Calculated properties

cubic nickel disilicide (NiSi2) in Fm-3m, no. 225, P incorporated on the Ni sublattice (P_Ni) by DFT-r2SCAN (remark: not checked against measurements; the real crystal may never be dilute in its defects) → defect formation energy relative to the lowest-energy P site at the Ni-rich limit where a native defect becomes spontaneous 2.20 eV, defect formation energy relative to the lowest-energy P site at the Si-rich limit where a native defect becomes spontaneous 0.00 eV, formation energy relative to the most stable P site, at the midpoint of the chemical potential range 1.08 eV
Mo3Si in Pm-3n, P on Si's site by RPBE (remark: not checked against measurements) → defect formation energy relative to the lowest-energy P site at the Mo-rich limit where a native defect becomes spontaneous 0.00 eV, defect formation energy relative to the lowest-energy P site at the Si-rich limit where a native defect becomes spontaneous 0.63 eV, formation energy relative to the most stable P site, at the midpoint of the chemical potential range 0.00 eV
tetragonal copper dialuminide (CuAl2) in I4/mcm, no. 140, P incorporated on the Cu sublattice (P_Cu) by DFT-r2SCAN (remark: not checked against measurements) → defect formation energy relative to the lowest-energy P site at the Cu-rich limit where a native defect becomes spontaneous 1.00 eV, defect formation energy relative to the lowest-energy P site at the Al-rich limit where a native defect becomes spontaneous 0.00 eV, formation energy relative to the most stable P site, at the midpoint of the chemical potential range 0.33 eV
tetragonal tungsten disilicide (WSi2) in I4/mmm, no. 139, P substituting for W in an off-center position by DFT-r2SCAN (remark: not checked against measurements) → defect formation energy relative to the lowest-energy P site at the W-rich limit where a native defect becomes spontaneous 8.87 eV, defect formation energy relative to the lowest-energy P site at the Si-rich limit where a native defect becomes spontaneous 0.61 eV, formation energy relative to the most stable P site, at the midpoint of the chemical potential range 4.74 eV
hexagonal vanadium disilicide (VSi2) in P6_222, no. 180, P at an interstitial site (P_i) by DFT-PBEsol (remark: not checked against measurements) → defect formation energy relative to the lowest-energy P site at the V-rich limit where a native defect becomes spontaneous 5.03 eV, defect formation energy relative to the lowest-energy P site at the Si-rich limit where a native defect becomes spontaneous 3.26 eV, formation energy relative to the most stable P site, at the midpoint of the chemical potential range 4.14 eV
orthorhombic dinickel silicide (Ni2Si) in Pnma, no. 62, P incorporated on the Ni sublattice (P_Ni), the 4c Ni site whose nearest neighbor is Si at 2.29 Å by RPBE (remark: not checked against measurements) → defect formation energy relative to the lowest-energy P site at the Ni-rich limit where a native defect becomes spontaneous 3.57 eV, defect formation energy relative to the lowest-energy P site at the Si-rich limit where a native defect becomes spontaneous 0.50 eV, formation energy relative to the most stable P site, at the midpoint of the chemical potential range 2.03 eV
cubic cobalt disilicide (CoSi2) in Fm-3m, no. 225, P incorporated on the Si sublattice (P_Si) by RPBE (remark: not checked against measurements) → defect formation energy relative to the lowest-energy P site at the Co-rich limit where a native defect becomes spontaneous 0.00 eV, defect formation energy relative to the lowest-energy P site at the Si-rich limit where a native defect becomes spontaneous 0.38 eV, formation energy relative to the most stable P site, at the midpoint of the chemical potential range 0.00 eV
cubic ruthenium aluminide (RuAl) in Pm-3m, no. 221, P incorporated on the Al sublattice (P_Al) by DFT-PBEsol (remark: not checked against measurements) → defect formation energy relative to the lowest-energy P site at the Ru-rich limit where a native defect becomes spontaneous 0.00 eV, defect formation energy relative to the lowest-energy P site at the Al-rich limit where a native defect becomes spontaneous 0.00 eV, formation energy relative to the most stable P site, at the midpoint of the chemical potential range 0.00 eV
CoSi in P213, interstitial P by DFT-PBEsol (remark: not checked against measurements; a host atom left its site as it relaxed; may not be converged with the cell's size) → defect formation energy relative to the lowest-energy P site at the Co-rich limit where a native defect becomes spontaneous 7.31 eV, defect formation energy relative to the lowest-energy P site at the Si-rich limit where a native defect becomes spontaneous 5.28 eV, formation energy relative to the most stable P site, at the midpoint of the chemical potential range 6.29 eV
cubic nickel monoaluminide (NiAl) in Pm-3m, no. 221, P incorporated on the Al sublattice (P_Al) by DFT-PBEsol (remark: not checked against measurements) → defect formation energy relative to the lowest-energy P site at the Ni-rich limit where a native defect becomes spontaneous 0.00 eV, defect formation energy relative to the lowest-energy P site at the Al-rich limit where a native defect becomes spontaneous 0.00 eV, formation energy relative to the most stable P site, at the midpoint of the chemical potential range 0.00 eV
cubic tungsten (W) in Im-3m, no. 229, P at an interstitial site (P_i) by RPBE (remark: not checked against measurements; may not be converged with the cell's size) → defect formation energy relative to the lowest-energy P site 4.05 eV
orthorhombic rhodium silicide (RhSi) in Pnma, no. 62, P at an interstitial site (P_i) by DFT-r2SCAN (remark: not checked against measurements; a host atom left its site as it relaxed; may not be converged with the cell's size; may depend on the cell's size) → defect formation energy relative to the lowest-energy P site at the Rh-rich limit where a native defect becomes spontaneous 4.66 eV, defect formation energy relative to the lowest-energy P site at the Si-rich limit where a native defect becomes spontaneous 1.56 eV, formation energy relative to the most stable P site, at the midpoint of the chemical potential range 3.11 eV
cubic silver (Ag) in Fm-3m, no. 225, P substitutional (P_Ag) by RPBE (remark: not checked against measurements) → defect formation energy relative to the lowest-energy P site 0.00 eV
Al3Sc in Pm-3m, P on Al's site by RPBE (remark: not checked against measurements) → defect formation energy relative to the lowest-energy P site at the Al-rich limit where a native defect becomes spontaneous 0.05 eV, defect formation energy relative to the lowest-energy P site at the Sc-rich limit where a native defect becomes spontaneous 0.00 eV, formation energy relative to the most stable P site, at the midpoint of the chemical potential range 0.00 eV
Nb in Im-3m, P on Nb's site by DFT-r2SCAN (remark: not checked against measurements) → defect formation energy relative to the lowest-energy P site 0.00 eV
orthorhombic nickel monosilicide (NiSi) in Pnma, no. 62, P incorporated on the Ni sublattice (P_Ni) by DFT-PBEsol (remark: not checked against measurements) → defect formation energy relative to the lowest-energy P site at the Ni-rich limit where a native defect becomes spontaneous 4.14 eV, defect formation energy relative to the lowest-energy P site at the Si-rich limit where a native defect becomes spontaneous 0.01 eV, formation energy relative to the most stable P site, at the midpoint of the chemical potential range 2.08 eV
hexagonal niobium disilicide (NbSi2) in P6_222, no. 180, P substituting for Nb in an off-center position by DFT-r2SCAN (remark: not checked against measurements) → defect formation energy relative to the lowest-energy P site at the Nb-rich limit where a native defect becomes spontaneous 6.87 eV, defect formation energy relative to the lowest-energy P site at the Si-rich limit where a native defect becomes spontaneous 0.06 eV, formation energy relative to the most stable P site, at the midpoint of the chemical potential range 3.46 eV
orthorhombic titanium disilicide (TiSi2) in Cmcm, no. 63, P at an interstitial site (P_i) by RPBE (remark: not checked against measurements; a host atom left its site as it relaxed) → defect formation energy relative to the lowest-energy P site at the Ti-rich limit where a native defect becomes spontaneous 5.29 eV, defect formation energy relative to the lowest-energy P site at the Si-rich limit where a native defect becomes spontaneous 4.19 eV, formation energy relative to the most stable P site, at the midpoint of the chemical potential range 4.74 eV
orthorhombic titanium monosilicide (TiSi) in Pnma, no. 62, P incorporated on the Si sublattice (P_Si) by DFT-PBEsol (remark: not checked against measurements) → defect formation energy relative to the lowest-energy P site at the Ti-rich limit where a native defect becomes spontaneous 0.00 eV, defect formation energy relative to the lowest-energy P site at the Si-rich limit where a native defect becomes spontaneous 0.00 eV, formation energy relative to the most stable P site, at the midpoint of the chemical potential range 0.00 eV
cubic gold (Au) in Fm-3m, no. 225, P at an interstitial site (P_i) by DFT-r2SCAN (remark: not checked against measurements; may not be converged with the cell's size) → defect formation energy relative to the lowest-energy P site 0.72 eV